Within LDA, InAlN2 (Pmn21) is found to have a shear modulus (Hill average) of 83.48 GPa, a Young's modulus (Hill average) of 215.6 GPa, a Poisson's ratio (Hill average) of 0.291, a Vickers hardness (empirical estimate) of 12.61 GPa, a longitudinal speed of sound in a polycrystal of 7.082 km/s and a transverse speed of sound in a polycrystal of 3.842 km/s.
Mn3MgC (Pm-3m) was studied in GGA-PBEsol (remark: doubtful), where its shear modulus (Hill average) equals 71.68 GPa, its Young's modulus (Hill average) equals 176.0 GPa, its elastic constant C12 equals 46.15 GPa, its Poisson's ratio (Hill average) equals 0.228, its longitudinal speed of sound in a polycrystal equals 5.878 km/s and its transverse speed of sound in a polycrystal equals 3.490 km/s.
ordered WSe$_{1.25}$Te$_{0.75}$ (P3m1, #156) was studied in PBE+D3(BJ), where its shear modulus (Hill average) equals 44.27 GPa, its Young's modulus (Hill average) equals 104.8 GPa, its elastic constant C11 equals 181.0 GPa and its elastic constant C12 equals 30.43 GPa.
Within PET-MAD-S 1.6 (machine-learned potential), In$_{4}$Al$_{3}$GaAs$_{4}$Sb$_{4}$ (R3m, #160) is found to have a shear modulus (Hill average) of 25.75 GPa, a Young's modulus (Hill average) of 66.31 GPa, an elastic constant C11 of 92.11 GPa, an elastic constant C12 of 35.30 GPa, an elastic constant C13 of 28.42 GPa and an elastic constant C33 of 99.96 GPa.
FeCo$_{4}$ (I4/mmm, #139) was studied in SevenNet-0 (machine-learned potential), where its shear modulus (Hill average) equals 85.06 GPa, its Young's modulus (Hill average) equals 217.8 GPa, its elastic constant C11 equals 279.6 GPa, its elastic constant C12 equals 74.20 GPa, its elastic constant C13 equals 135.4 GPa and its elastic constant C33 equals 237.4 GPa.
Within MACE-MPA-0 (machine-learned potential), Mg2Zn3O5 (R3m) is found to have a shear modulus (Hill average) of 44.75 GPa, a Young's modulus (Hill average) of 119.9 GPa, an elastic constant C11 of 202.3 GPa, an elastic constant C12 of 93.27 GPa, an elastic constant C13 of 77.33 GPa and an elastic constant C33 of 219.6 GPa.
MgAl$_{2}$TiN$_{4}$ (P$\bar{6}$m2, #187) was studied in GGA-PBEsol, where its shear modulus (Hill average) equals 83.55 GPa, its Young's modulus (Hill average) equals 218.1 GPa, its elastic constant C11 equals 317.4 GPa, its elastic constant C12 equals 234.6 GPa, its elastic constant C13 equals 73.21 GPa and its elastic constant C33 equals 311.9 GPa.
AuCuSn$_{8}$ (C222, #21) was studied in PET-MAD-S 1.6 (machine-learned potential), where its shear modulus (Hill average) equals 14.42 GPa and its Young's modulus (Hill average) equals 39.72 GPa.
In$_{4}$Ga$_{4}$AsP$_{7}$ (Pm, #6) was studied in PET-OMAD-S+D3(BJ) (machine-learned potential), where its shear modulus (Hill average) equals 35.52 GPa, its Young's modulus (Hill average) equals 91.93 GPa, its highest zone-centre vibration of the computed cell equals 372.2 cm⁻¹, its energy of mixing from InGaAs2 and InGaP2 in the Amm2 structure equals 0.824 meV/atom, its Poisson's ratio (Hill average) equals 0.294 and its Vickers hardness (empirical estimate) equals 5.364 GPa.
Mg3ZnSiGeO8 (P3m1) was studied in GGA-PBEsol, where its shear modulus (Hill average) equals 45.52 GPa, its Young's modulus (Hill average) equals 121.6 GPa, its highest zone-centre vibration of the computed cell equals 936.2 cm⁻¹, its energy of mixing from Mg3ZnSi2O8 and Mg3ZnGe2O8 in the P-3m1 structure equals 0.769 meV/atom, its Poisson's ratio (Hill average) equals 0.336 and its longitudinal speed of sound in a polycrystal equals 6.740 km/s.
Within LDA, NaLi3Cl4 (Pm-3m) is found to have a shear modulus (Hill average) of 25.78 GPa, a Young's modulus (Hill average) of 63.58 GPa, an energy of mixing from LiCl and NaCl in the Fm-3m structure of 34.27 meV/atom, a Poisson's ratio (Hill average) of 0.233, a longitudinal speed of sound in a polycrystal of 5.697 km/s and a transverse speed of sound in a polycrystal of 3.361 km/s.
Within PET-MAD-S 1.6 (machine-learned potential), Mg$_{6}$AlSn (P$\bar{6}$m2, #187) is found to have a shear modulus (Hill average) of 20.31 GPa, a Young's modulus (Hill average) of 52.85 GPa, a highest zone-centre vibration of the computed cell of 268.9 cm⁻¹, an energy of mixing from Mg3Sn and Mg3Al in the P63/mmc structure of 3.084 meV/atom, a Poisson's ratio (Hill average) of 0.301 and a longitudinal speed of sound in a polycrystal of 5.019 km/s.